First-principles data

monoclinic HfO2 (P21/c), Sc on Hf's site next to interstitial Cu, charge +1, spin 1/2, about C1 symmetry | PBEsol on HSE06 geometries | total copper spin population 0.52 electrons | total hafnium spin population 0.00 electrons | total oxygen spin population 0.48 electrons | total scandium spin population -0.01 electrons
interstitial N at the coincidence interface of C54 TiSi2(001) with N-terminated wurtzite AlN(000-1), one solute per 0.79 nm² of interface, 4:9 surface-cell match, rotation angle 0.1°, AlN under 2.5% and 1.9% in-plane strain, a shortest, c longest | r2SCAN (remark: not checked against measurements; an idealized interface, with no sites tried inside the AlN) | E_seg,min (bulk interstitial reference in TiSi2, negative = bound) -2.11 eV
(001)-oriented polar orthorhombic Hf0.5Zr0.5O2 (space group Pca2_1) between short-circuited titanium-terminated TiN(111) electrodes, 8 cation planes thick, ordered alloy, rock-salt TiN strained to fit the film, abrupt single-domain model, polarization counted from cubic fluorite, with Y in place of all the outermost cations and 1/2 O removed for each outermost cation at its top interface, polarized toward the top interface | LDA on r²SCAN+rVV10 geometries (remark: the same calculation in HSE06 missed its lab check) | electron barrier height for polarization directed away from the interface 0.65 eV | Schottky barrier for electrons Φ_Bn (P toward the contact) 0.41 eV | depth of the valence-band maximum below the electrode Fermi level (P away from the interface) 3.32 eV | hole Schottky barrier height with polarization pointing toward the interface 3.56 eV
In-Ga-O in the amorphous phase (In:Ga at. ratio 1:5), O atom (bonded to 1 In and 2 Ga; 3.76 Å from the defect) at an O vacancy holding one H (charge -1; as H on metal; the missing O was bonded to 1 In and 2 Ga; nearest metals Ga at 1.3 Å, Ga at 1.8 Å, In at 2.4 Å, Ga at 3.1 Å and Ga at 3.6 Å) | r2SCAN (remark: not checked against measurements; a learned potential made the glass; the structure isn't a minimum in HSE06; it may ionize in a larger cell; metals trap two of the electrons, and in HSE06 such forms are almost never as stable as charge +1; without the cell's charged background, about 0.2 eV higher per unit of positive charge; with the core hole its sign may differ) | O 1s binding energy shift in the initial-state approximation, relative to the O mean in the pristine film -0.02 eV | initial-state contribution to the O 1s binding energy shift, referenced to the same atom with no defect present -0.10 eV
one Ne atom on free-standing pristine monolayer InSe | RPBE-D3(0) on r²SCAN+rVV10 geometries (remark: r2SCAN+rVV10 missed its lab check on the few such cases measured; partly strain, at r2SCAN+rVV10's lattice constant) | transition-state energy E_TS for crossing the membrane, relative to the free gas 2.61 eV | activation energy for permeation from the physisorbed state 2.64 eV | E(highest point of passage) − E(well inside the opening) 1.56 eV
wurtzite ZnO, Li at the Zn position next to Ag at the Zn position, charge 0, spin 1, about Cs symmetry, nucleus: Zn with 4 O at 1.92 to 2.01 Å, 3.34 Å from the atom with the most spin, mean of 2 alike | HSE06 | Voronoi spin population of the atom 0.004 electrons | spin-up minus spin-down s occupation in the atom's PAW sphere -0.002 electrons | l = 1 component of the spin population in the atom's PAW sphere -0.003 electrons | d contribution to the site's PAW-sphere spin magnetisation 0.009 electrons
Mn/Rh(111) (single adatom, B step, triangular microfacet) | r²SCAN+rVV10 (remark: this method missed its lab check on barriers; the slab's magnetism may be an artefact) | migration barrier on the upper terrace, by hopping 0.119 eV | hopping activation energy along the base of the step 0.339 eV | step-descent barrier by hopping, from the upper step edge 0.628 eV | E_ES (hopping), descent saddle relative to terrace saddle 0.607 eV | exchange barrier for interlayer transport down the step, measured from the upper-edge site 0.541 eV | excess energy of the exchange-descent transition state over the terrace-diffusion transition state 0.520 eV
product complex of the gas-phase silylation Sc(Me-amd)Cp2 + SiH4 → Sc(Me-amd)(SiH3)Cp + CpH, singlet; Me-amd: N,N'-dimethylacetamidinate | ωB97M-V//ωB97X-D3(BJ) (remark: not checked against measurements) | 298 K enthalpy referenced to the isolated reactants 146.0 kJ/mol
vapor-phase conversion of BBr3 and TiCl4 into BBr2Cl and TiBrCl3 by exchange of ligands | transition-state theory with Eckart tunneling on ωB97M-V//ωB97X-D3(BJ) (remark: not checked against measurements) | log10(k_∞/k_coll) at 100 °C -10.0 | log10(k_∞/k_coll) at 200 °C -9.0 | log10(k_∞/k_coll) at 300 °C -8.3 | log10(k_∞/k_coll) at 400 °C -7.9
bixbyite In2O3, Si at the O position, charge state +4, off-site Si (interstitial–vacancy-like), free-carrier scattering neglected, defect concentration 1×10²⁰ cm⁻³ | HSE06 (partly with r²SCAN force constants) + T-matrix and Boltzmann transport (remark: the same calculation in r2SCAN missed its lab check on dopants that give free carriers; the defect's scattering is probably a little low) | lattice thermal conductivity at 300 K with defect scattering from force-constant changes only 6.44 W/(m K)
Ru(10-10) with 4.4×10¹⁴ F/cm² on its terrace, etch step *RuO3 + *F → RuO3F(g) (the Ru is an adatom, and takes F from the terrace), 0.92 nm^2 surface supercell | r²SCAN+rVV10 (remark: its electronic state is in doubt; r2SCAN+rVV10's magnetism here may be an artefact; the saddle may be that of another motion) | interatomic Ru-F distance in the activated complex (bond made by the reaction) 3.21 angstrom | Ru-F interatomic distance at the saddle point, shorter of two bonds the reaction breaks 2.72 angstrom | Ru–F distance at the saddle point, longer of two bonds broken by the reaction 3.17 angstrom | lower bound on the imaginary frequency of the transition state 101 cm⁻¹
zinc-blende Si0.5Ge0.5 (F-43m), vanadium at an interstitial site, quasi-T_d defect in the ordered alloy, charge q = +2, spin state S = 3/2 | r²SCAN on HSE06 geometries | total germanium spin population 0.56 electrons | total silicon spin population 0.12 electrons | total vanadium spin population 2.32 electrons
the reaction Si2H6* → SiH3SiH2* + H* on Si-terminated TiSi(210) (axes b < c < a) | harmonic transition-state theory on optB88-vdW//rev-vdW-DF2 (remark: the same calculation in rev-vdW-DF2 missed its lab check on barriers; an adsorbate has partly split; the barrier may be far too high, as the path may not begin at the reactant's lowest pose; no saddle, as the path falls straight to the products) | log10(k_1/s⁻¹), forward step, T = 400 °C 10.4
interstitially incorporated H close to where an amorphous HfO2 film meets a single layer of WS2, depth 0.4 Å in 1L-WS2 (from interface 2), 1 O neighbours at q = +1, 1 Hf neighbours at q = -1 | HSE06+D3(BJ) (remark: one site in one model; one charge is only metastable; this method missed its lab check; includes rebonding) | ΔQ = (Σ m_i ΔR_i²)^½ between charge states +1 and -1 10.2 amu^½ Å
gaseous BH(iPr)2, name: diisopropylborane | binary-encounter-Bethe (BEB) theory on G0W0 levels//ωB97X-D3(BJ) (remark: not checked against measurements) | Maxwellian electron-impact ionization rate coefficient at T_e = 2 eV 3.4e-16 m³/s | Maxwellian electron-impact ionization rate coefficient at T_e = 3 eV 3.3e-15 m³/s | Maxwellian electron-impact ionization rate coefficient at T_e = 5 eV 2.4e-14 m³/s | Maxwellian electron-impact ionization rate coefficient at T_e = 10 eV 1.4e-13 m³/s
reaction Ni(CH2CHCH2)(Cp)* + H* → Ni(CH2CHCH2)* + CpH* on Ni/Si-terminated NiSi(010) (axes b < a < c) | optB88-vdW//rev-vdW-DF2 (remark: this method puts whole depositions too far uphill) | reaction energy at infinite separation of the adsorbed species -1.80 eV
polar orthorhombic (Pca21) Hf0.5Zr0.5O2 with Sc on 12.5% of the cation sites and compensating vacancies on 3.12% of the O sites, (111) film at 0% biaxial strain, one quasi-random Hf14Zr14Sc4O62 cell, uniform polarization reversal with oxygen crossing the cation planes, through Pbcm | HSE06 on r²SCAN+rVV10 geometries | calculated band-gap energy (at the transition state) 4.7 eV
Si3N4/GaN structure with polar interfaces, N atom (bonded to 2 Si at 1.65 to 1.66 Å with an angle of 142°; 3.3 Å from the defect's centre; 2.1 Å into the amorphous Si3N4 from the interface at the N face (000-1) of GaN) at an N vacancy (charge +1; 5.3 Å into the amorphous Si3N4 from the interface at the N face (000-1) of GaN) in a stack | r²SCAN ΔSCF on HSE06 geometries (remark: atoms' shifts narrowly missed their lab check; one small model of the interface; includes a wider rearrangement of the stack; atoms move off their sites; a bond of the stack has broken; includes this model's interface dipole) | N 1s CLS vs. the mean BE in the defect-free GaN interior -1.50 eV
otherwise clean AlN(10-10), reaction NH2* + H* → NH* + H2(g) (elimination from an adsorbed fragment; the group's H leaves with the other site's H) at two bonded surface atoms (Al-NH2 and N-H), 1.23 nm² cell | RPBE//r²SCAN+rVV10 (remark: not checked against measurements; the initial surface has a lower form; the surface rearranged as it relaxed) | ΔE_r at the best site identified, products at infinite separation 3.58 eV
α-Al2O3 (R-3c), C on O's site next to La on Al's site, charge -1, spin 1/2, about C1 symmetry, nucleus: O with 4 Al at 1.84 to 2.04 Å, 2.68 Å from the atom with the most spin | HSE06 | l = 1 component of the spin population in the atom's PAW sphere 0.026 electrons
V2AlC (P63/mmc), MAX phase, shear on the (0001) plane in the [2-1-10] direction, all other stress components relaxed | r2SCAN (remark: this method missed its lab check) | ideal shear strength (ISS) taken as the first peak in true stress 16.0 GPa | ratio of ideal shear strength to shear modulus 0.100
amorphous SiO2 with surface densities of 2.1 OSi(CH3)3 and 2.1 OH per nm², surface Si atom (bonded to O and 2 C, and to O of the adsorbate; 1.2 Å below the adsorbate-free surface's top heavy atom) beside reacted CF3COOH (turned into C3H4F3O2 (with CH3 from the slab, on Si)), surface concentration Γ = 0.69 nm⁻² | r²SCAN on r²SCAN+rVV10 geometries (remark: one small patch, and a learned potential made the glass; the surface is metastable, as it has a lower form; other products may be lower) | ground-state Bader charge of Si 3.01 e | q_Bader(Si) with the core hole (hole charge included) 2.57 e
TiAl (P4/mmm), migration of the Cl interstitial, along the slowest direction, in the (001) plane | r²SCAN + harmonic transition-state theory (remark: not checked against measurements; run without spin, though r2SCAN would give the crystal moments; most of the impurity would be trapped at vacancies, so a measured diffusivity would be lower) | log₁₀[D(100 °C)/(m² s⁻¹)] -29.0 | log₁₀[D(400 °C)/(m² s⁻¹)] -18.7 | log₁₀[D(800 °C)/(m² s⁻¹)] -13.9 | diffusion E_a (local Arrhenius slope, 400 °C) 1.71 eV | log₁₀[D₀/(m² s⁻¹)] at 400 °C -5.9
reaction AlH3(N(CH3)3)* → AlH3* + N(CH3)3* on Al/Sc-terminated Al3Sc(111) precovered with 6.9 Cl per nm², cell cross-section 1.16 nm^2 | optB88-vdW//rev-vdW-DF2 (remark: the same calculation in rev-vdW-DF2 missed its lab check on clean surfaces' barriers; only an estimate, as no saddle converged) | apparent activation energy relative to the gas-phase reactant -0.54 eV | change in transition-state energy from the clean surface, with both energies relative to the gas 0.32 eV